DFT results

## BaWN<sub>3</sub> [No. 5]
DFT-r2SCAN results
formation enthalpy: -0.8 eV atom⁻¹